According to rev-vdW-DF2, the band of the Hf-Cl stretch of Cl bonded to Hf (2 modes per cell) at the reacting site after the step O-HfCl3* + tBuOH → O-HfCl2(OtBu)* + HCl (earlier: HfCl4 binds at O-H and loses Cl as HCl) on hydroxylated α-cristobalite SiO2(101) (single silanols, 4.9 OH/nm²) (simulation cell of 1.6 nm²) (remark: not checked against measurements; the product may have lower forms; less sure, as it couples to atoms that were held) has an infrared intensity I⊥ (per cell, field perpendicular to the surface plane) of 24 km/mol. According to DD-r2SCAN, F on C's site next to Ti on Si's site in 4H-SiC (P63mc) (in its lowest form at each charge) (remark: not checked against measurements) has a relaxation volume in charge state 0 of 9.7 Å³, a dE_f/dε for biaxial strain in the (001) plane, tension positive, q = 0 of -16 meV/%, a lowest slope of formation energy vs. tensile strain among defect orientations, uniaxial stress along [100], charge 0 of -14 meV/% and a rate of change of the formation energy with uniaxial-stress tensile strain along [100], q = 0, highest value over orientations of -2 meV/%. According to GGA-PBEsol, a supported 3-atom Ru cluster on hydroxylated m-HfO2(-111) bearing 2.3 terminal and 2.3 bridging OH groups per square nanometre (best structure from the search, no reaction with the substrate) (remark: the same calculation in r2SCAN+rVV10 missed its lab check; rests on an intact structure that is metastable against reacting with the surface) has an energy per atom above the bulk-metal reference of 3.59 eV and a binding energy per atom relative to free atoms (positive = bound) of 4.17 eV. According to rev-vdW-DF2, a parallel GaSe bilayer along the AbbA BccB → AbbA CaaC sliding path (8 GPa out-of-plane compression, bottom-to-top site notation, anions capitalized) (remark: not checked against measurements; sensitive to the choice of valence shells) has an EDW (shear wall, FK model) of 1.548 eV/nm, a tensile DW energy (FK model) of 2.485 eV/nm and a width of a tensile domain wall in the Frenkel–Kontorova model of 2.80 nm. According to r²SCAN, ZrO2 (zirconium oxide) (P42/nmc) (tetragonal structure, [100] uniaxial tensile stress, remaining stresses relaxed to zero) (remark: past the first instability in r2SCAN) has a ΔV/V0 at 17.5% tensile strain of 12.4 %, a ΔV/V0 at 20% tensile strain of 15.7 %, a ΔV/V0 at 22.5% tensile strain of 18.7 %, a ΔV/V0 at 25% tensile strain of 21.3 %, a ΔV/V0 at 27.5% tensile strain of 23.6 % and a ΔV/V0 at 30% tensile strain of 25.9 %. At the HSE level, Ga on Ge's site next to Ga on Ge's site in rutile GeO2 (P42/mnm) (charge 0, spin 1, about Cs symmetry, nucleus: O with 2 Ge at 1.96 to 2.02 Å and 1 Ga at 2.08 Å, 3.0 Å from the atom with the most spin) shows a Np↑ − Np↓ in the atom's PAW sphere of 0.676 electrons. According to r2SCAN+rVV10, layered La-doped Pca2₁ HfO2, La on 6.25% of cation sites filling adjacent cation planes ⊥ b in turn, with compensating vacancies on 1.56% of O sites (no applied stress, Hf30La2O63 supercell, polarization reversed uniformly by way of the tetragonal phase) (remark: the tetragonal structure is distorted) has a mean displacement of the anion sublattice relative to the cation sublattice of 0.533 Å and an average dynamical charge per anion along the switching path of -1.94 e. According to LC-ωPBE-D3(BJ)/SMD//B3LYP-D4, Si–H bond breaking in the silicon cluster model SiH2(SiH3)–H by the F⁻ anion and NH4⁺ cation in aqueous solution (extra explicit H2O: 3, etchant: 1 mol/L, preassociated, mechanism: associative) (remark: this method missed its lab check) has a largest free energy barrier at 25 °C measured from the reactants or any preceding minimum of 97.4 kJ/mol and a log10 of the pseudo-first-order Eyring rate constant per bond in s⁻¹ at 25 °C and 1 mol/L preassociated etchant of -4.3.